Simulation summary

r2SCAN+rVV10 gives orthorhombic Ba2BeP2 (Ibam, No. 72) a phonon free energy at 50 K of 36 meV/atom, a phonon free energy at 100 K of 32 meV/atom, a phonon free energy at 200 K of 13 meV/atom, a phonon free energy at 298 K of -17 meV/atom, a phonon free energy at 600 K of -148 meV/atom and a phonon free energy at 1000 K of -381 meV/atom. DFT (r2SCAN) predicts that Hf2Pt2InBi (I-42d) has a phonon free energy at 50 K of 22 meV/atom, a phonon free energy at 100 K of 17 meV/atom, a phonon free energy at 200 K of -7 meV/atom, a phonon free energy at 298 K of -43 meV/atom, a phonon free energy at 600 K of -196 meV/atom and a phonon free energy at 1000 K of -460 meV/atom. DFT (r2SCAN) gives cubic LaScF6 (Fm-3m, No. 225) a phonon free energy at 50 K of 42 meV/atom, a phonon free energy at 100 K of 38 meV/atom, a phonon free energy at 200 K of 19 meV/atom, a phonon free energy at 298 K of -9 meV/atom, a phonon free energy at 600 K of -134 meV/atom and a phonon free energy at 1000 K of -359 meV/atom. DFT (r2SCAN) predicts that half-Heusler YPdSb (F-43m, No. 216) has a phonon free energy at 50 K of 24 meV/atom, a phonon free energy at 100 K of 19 meV/atom, a phonon free energy at 200 K of -4 meV/atom, a phonon free energy at 298 K of -38 meV/atom, a phonon free energy at 600 K of -187 meV/atom and a phonon free energy at 1000 K of -444 meV/atom. DFT (r2SCAN) predicts that tetragonal SrCaW2O8 (I-4m2, No. 119) has a phonon free energy at 50 K of 65 meV/atom, a phonon free energy at 100 K of 62 meV/atom, a phonon free energy at 200 K of 49 meV/atom, a phonon free energy at 298 K of 27 meV/atom, a phonon free energy at 600 K of -76 meV/atom and a phonon free energy at 1000 K of -267 meV/atom. DFT (r2SCAN) gives L21 Co2MnSi a phonon free energy at 50 K of 49 meV/atom, a phonon free energy at 100 K of 47 meV/atom, a phonon free energy at 200 K of 38 meV/atom, a phonon free energy at 298 K of 20 meV/atom, a phonon free energy at 600 K of -77 meV/atom and a phonon free energy at 1000 K of -263 meV/atom. DFT (r2SCAN) gives monoclinic GaCrS3 (C2/c, No. 15) a phonon free energy at 50 K of 45 meV/atom, a phonon free energy at 100 K of 43 meV/atom, a phonon free energy at 200 K of 30 meV/atom, a phonon free energy at 298 K of 8 meV/atom, a phonon free energy at 600 K of -100 meV/atom and a phonon free energy at 1000 K of -301 meV/atom. DFT (r2SCAN) gives Ca6Sn2Ge (P-62m) a phonon free energy at 50 K of 23 meV/atom, a phonon free energy at 100 K of 18 meV/atom, a phonon free energy at 200 K of -5 meV/atom, a phonon free energy at 298 K of -41 meV/atom, a phonon free energy at 600 K of -192 meV/atom and a phonon free energy at 1000 K of -454 meV/atom. r2SCAN+rVV10 predicts that monoclinic CeSe2Br2 (C2/m, No. 12) has a phonon free energy at 50 K of 20 meV/atom, a phonon free energy at 100 K of 13 meV/atom, a phonon free energy at 200 K of -17 meV/atom, a phonon free energy at 298 K of -57 meV/atom, a phonon free energy at 600 K of -226 meV/atom and a phonon free energy at 1000 K of -509 meV/atom. DFT (r2SCAN) gives PbAc3Ga5O14 (P321) a phonon free energy at 50 K of 61 meV/atom, a phonon free energy at 100 K of 58 meV/atom, a phonon free energy at 200 K of 46 meV/atom, a phonon free energy at 298 K of 26 meV/atom, a phonon free energy at 600 K of -72 meV/atom and a phonon free energy at 1000 K of -258 meV/atom. r2SCAN+U gives elpasolite Rb2NaFeF6 a phonon free energy at 50 K of 41 meV/atom, a phonon free energy at 100 K of 37 meV/atom, a phonon free energy at 200 K of 21 meV/atom, a phonon free energy at 298 K of -5 meV/atom, a phonon free energy at 600 K of -126 meV/atom and a phonon free energy at 1000 K of -344 meV/atom. DFT (r2SCAN) predicts that FeSi-type osmium monosilicide (P2_13, No. 198) has a phonon free energy at 50 K of 48 meV/atom, a phonon free energy at 100 K of 46 meV/atom, a phonon free energy at 200 K of 33 meV/atom, a phonon free energy at 298 K of 12 meV/atom, a phonon free energy at 600 K of -94 meV/atom and a phonon free energy at 1000 K of -292 meV/atom. r2SCAN+rVV10 predicts that K2SnSe3 (P-1) has a phonon free energy at 50 K of 20 meV/atom, a phonon free energy at 100 K of 13 meV/atom, a phonon free energy at 200 K of -16 meV/atom, a phonon free energy at 298 K of -56 meV/atom, a phonon free energy at 600 K of -224 meV/atom and a phonon free energy at 1000 K of -505 meV/atom. r2SCAN+rVV10 gives trigonal WMoTe2Se2 (P3m1, No. 156) a phonon free energy at 50 K of 32 meV/atom, a phonon free energy at 100 K of 28 meV/atom, a phonon free energy at 200 K of 10 meV/atom, a phonon free energy at 298 K of -20 meV/atom, a phonon free energy at 600 K of -152 meV/atom and a phonon free energy at 1000 K of -386 meV/atom. DFT (r2SCAN) predicts that wurtzite MgO (P63mc) has a phonon free energy at 50 K of 76 meV/atom, a phonon free energy at 100 K of 75 meV/atom, a phonon free energy at 200 K of 70 meV/atom, a phonon free energy at 298 K of 58 meV/atom, a phonon free energy at 600 K of -12 meV/atom and a phonon free energy at 1000 K of -160 meV/atom. DFT (r2SCAN) predicts that beta-aluminum titanate has a phonon free energy at 50 K of 85 meV/atom, a phonon free energy at 100 K of 84 meV/atom, a phonon free energy at 200 K of 80 meV/atom, a phonon free energy at 298 K of 70 meV/atom, a phonon free energy at 600 K of 6 meV/atom and a phonon free energy at 1000 K of -132 meV/atom. r2SCAN+U gives monoclinic La2CoInO6 (P2_1/c, No. 14) a phonon free energy at 50 K of 59 meV/atom, a phonon free energy at 100 K of 57 meV/atom, a phonon free energy at 200 K of 47 meV/atom, a phonon free energy at 298 K of 28 meV/atom, a phonon free energy at 600 K of -65 meV/atom and a phonon free energy at 1000 K of -246 meV/atom. DFT (r2SCAN) predicts that cubic ZrRhAs (F-43m, No. 216) has a phonon free energy at 50 K of 33 meV/atom, a phonon free energy at 100 K of 30 meV/atom, a phonon free energy at 200 K of 14 meV/atom, a phonon free energy at 298 K of -13 meV/atom, a phonon free energy at 600 K of -139 meV/atom and a phonon free energy at 1000 K of -365 meV/atom. r2SCAN+rVV10 gives Cs2Li3I5 (C2/m) a phonon free energy at 50 K of 18 meV/atom, a phonon free energy at 100 K of 8 meV/atom, a phonon free energy at 200 K of -27 meV/atom, a phonon free energy at 298 K of -73 meV/atom, a phonon free energy at 600 K of -257 meV/atom and a phonon free energy at 1000 K of -562 meV/atom. r2SCAN+rVV10 predicts that monoclinic LaAgMgTe3 (P2_1/m, No. 11) has a phonon free energy at 50 K of 19 meV/atom, a phonon free energy at 100 K of 12 meV/atom, a phonon free energy at 200 K of -17 meV/atom, a phonon free energy at 298 K of -57 meV/atom, a phonon free energy at 600 K of -225 meV/atom and a phonon free energy at 1000 K of -508 meV/atom. DFT (r2SCAN) predicts that α-sodium aluminate has a phonon free energy at 50 K of 77 meV/atom, a phonon free energy at 100 K of 77 meV/atom, a phonon free energy at 200 K of 72 meV/atom, a phonon free energy at 298 K of 61 meV/atom, a phonon free energy at 600 K of -6 meV/atom and a phonon free energy at 1000 K of -151 meV/atom. DFT (r2SCAN) predicts that tetragonal Na2SrV4O12 (P4/nbm, No. 125) has a phonon free energy at 50 K of 71 meV/atom, a phonon free energy at 100 K of 69 meV/atom, a phonon free energy at 200 K of 58 meV/atom, a phonon free energy at 298 K of 39 meV/atom, a phonon free energy at 600 K of -53 meV/atom and a phonon free energy at 1000 K of -229 meV/atom. r2SCAN+rVV10 gives orthorhombic BaSnS3 (Pnma, No. 62) a phonon free energy at 50 K of 33 meV/atom, a phonon free energy at 100 K of 29 meV/atom, a phonon free energy at 200 K of 10 meV/atom, a phonon free energy at 298 K of -19 meV/atom, a phonon free energy at 600 K of -151 meV/atom and a phonon free energy at 1000 K of -385 meV/atom. r2SCAN+rVV10 predicts that CsSmS2 (R-3m) has a phonon free energy at 50 K of 27 meV/atom, a phonon free energy at 100 K of 21 meV/atom, a phonon free energy at 200 K of -2 meV/atom, a phonon free energy at 298 K of -36 meV/atom, a phonon free energy at 600 K of -185 meV/atom and a phonon free energy at 1000 K of -441 meV/atom. r2SCAN+rVV10 predicts that chalcopyrite InGaSb2 has a phonon free energy at 50 K of 23 meV/atom, a phonon free energy at 100 K of 17 meV/atom, a phonon free energy at 200 K of -9 meV/atom, a phonon free energy at 298 K of -46 meV/atom, a phonon free energy at 600 K of -203 meV/atom and a phonon free energy at 1000 K of -471 meV/atom. DFT (r2SCAN) predicts that cubic SrY2O4 (strontium yttrium oxide) (Fd-3m, No. 227) has a phonon free energy at 50 K of 54 meV/atom, a phonon free energy at 100 K of 53 meV/atom, a phonon free energy at 200 K of 42 meV/atom, a phonon free energy at 298 K of 24 meV/atom, a phonon free energy at 600 K of -73 meV/atom and a phonon free energy at 1000 K of -257 meV/atom. DFT (r2SCAN) predicts that orthorhombic BaLu2S4 (Pnma, No. 62) has a phonon free energy at 50 K of 32 meV/atom, a phonon free energy at 100 K of 28 meV/atom, a phonon free energy at 200 K of 9 meV/atom, a phonon free energy at 298 K of -21 meV/atom, a phonon free energy at 600 K of -156 meV/atom and a phonon free energy at 1000 K of -393 meV/atom. r2SCAN+rVV10 gives monoclinic BaAl4Se7 (Pc, No. 7) a phonon free energy at 50 K of 35 meV/atom, a phonon free energy at 100 K of 30 meV/atom, a phonon free energy at 200 K of 8 meV/atom, a phonon free energy at 298 K of -23 meV/atom, a phonon free energy at 600 K of -161 meV/atom and a phonon free energy at 1000 K of -403 meV/atom. DFT (r2SCAN) predicts that orthorhombic NiCu3 (Cmmm, No. 65) has a phonon free energy at 50 K of 34 meV/atom, a phonon free energy at 100 K of 32 meV/atom, a phonon free energy at 200 K of 17 meV/atom, a phonon free energy at 298 K of -9 meV/atom, a phonon free energy at 600 K of -132 meV/atom and a phonon free energy at 1000 K of -353 meV/atom. r2SCAN+U gives rhombohedral Co2FeGeO6 (R3, No. 146) a phonon free energy at 50 K of 75 meV/atom, a phonon free energy at 100 K of 74 meV/atom, a phonon free energy at 200 K of 68 meV/atom, a phonon free energy at 298 K of 56 meV/atom, a phonon free energy at 600 K of -17 meV/atom and a phonon free energy at 1000 K of -167 meV/atom. DFT (r2SCAN) gives rhombohedral La6SbO12 (R-3, No. 148) a phonon free energy at 50 K of 49 meV/atom, a phonon free energy at 100 K of 46 meV/atom, a phonon free energy at 200 K of 34 meV/atom, a phonon free energy at 298 K of 12 meV/atom, a phonon free energy at 600 K of -94 meV/atom and a phonon free energy at 1000 K of -293 meV/atom. DFT (r2SCAN) predicts that trigonal AgIrAsO6 (P-31c, No. 163) has a phonon free energy at 50 K of 68 meV/atom, a phonon free energy at 100 K of 66 meV/atom, a phonon free energy at 200 K of 56 meV/atom, a phonon free energy at 298 K of 39 meV/atom, a phonon free energy at 600 K of -49 meV/atom and a phonon free energy at 1000 K of -220 meV/atom.